Compound & Symmetry & System & Functional & Remark & Result \\
\hline
BiKCs$_2$Br$_6$ & I4/m & gap: HSE06, wavelength: 805, thickness: 500 & HSE06, changed by as much as spin-orbit coupling changes PBE's & - & calculated energy gap including spin-orbit interaction 3.50 eV \\
MnSbF$_8$ & P$\bar{1}$ & - & r2SCAN+U+rVV10 & the magnetic order is undecided & largest atomic magnetic moment 3.15 μB; μ$_{0M}$ 0.36 T; energy change from FM to the most stable non-FM ordering 0.0 meV per magnetic atom \\
Co$_7$O$_8$ & Fm$\bar{3}$m & - & r2SCAN+U & - & density ρ 6.07 g cm⁻³; decomposition energy ΔE$_d$ (compound minus competing phases) 83 meV per atom \\
Be$_2$Pt$_6$GdRb & P6/mmm & - & DFT (r2SCAN) & - & G-modulus 29 GPa; modulus of elasticity in tension 74 GPa \\